We ran r2SCAN on r2SCAN+rVV10 geometries on a surface O atom (bonded to Hf, and to C of the adsorbate; 0.6 Å above the adsorbate-free surface's top heavy atom) beside intact adsorbed Mo(CO)6 on bare m-HfO₂(001) surface (adsorbed at a surface density of 0.95 × 10¹⁴ per cm²) (remark: the surface is metastable, as it has a lower form; a bond of the surface opens) and found that its Bader charge of O (ground state) is -1.28 e and its Bader charge of O (with the core hole, counting its charge) is -0.76 e.

When a surface O atom (bonded to H and 2 La; accepting an H bond from O, donating an H bond to Cl; level with the adsorbate-free surface's top heavy atom) beside reacted SiHCl3 (split into Cl2HSi (on O) and Cl (on La)) on hexagonal La₂O₃(0001) hydroxylated to 10.0 OH groups/nm² (adsorbed at a surface density of 0.83 × 10¹⁴ per cm²) is calculated with r2SCAN on r2SCAN+rVV10 geometries (remark: one of several forms of this termination; the surface is metastable, as it has a lower form; other products may be lower), the Bader charge of O (ground state) is -1.35 e.

When a surface O atom (bonded to Si, and to Zn of the adsorbate; 0.4 Å below the adsorbate-free surface's top heavy atom) beside the adsorbed product of the step O-ZnCl* + Sb(SiMe3)3 → O-Zn(Sb(SiMe3)2)* + SiMe3Cl (earlier: ZnCl2 binds at O-H and loses Cl as HCl) on α-cristobalite SiO₂(101) surface with 4.9 single silanol groups per nm² (adsorbed at a surface density of 0.61 × 10¹⁴ per cm²) is calculated with r2SCAN on r2SCAN+rVV10 geometries (remark: the product may have lower forms; less sure, as electrons probably drifted into a level that the hole pulls down), the Bader charge of O (with the core hole, counting its charge) is -0.85 e.

When a Te-on-O substitution in m-ZrO₂ (charge state +2, at the O site coordinated by 3 Zr at 2.05–2.16 Å) is calculated with r²SCAN, the Bader charge of O (one atom 2.4 Å from the defect's centre) is -1.28 e, the Bader charge of Zr (mean over 2 atoms 2.5 Å from the defect's centre) is 2.49 e, the Bader charge of O (one atom 2.5 Å from the defect's centre) is -1.27 e, the Bader charge of Zr (one atom 2.6 Å from the defect's centre) is 2.60 e, the Bader charge of O (one atom 2.7 Å from the defect's centre) is -1.37 e and the Bader charge of O (mean over 2 atoms 2.8 Å from the defect's centre) is -1.31 e.